formula & symmetry & functional & r²SCAN energy gap without spin-orbit interaction [eV] \\
\hline
Bi$_{3}$BS$_{6}$ & Cmc2$_{1}$ & r2SCAN & 1.58 \\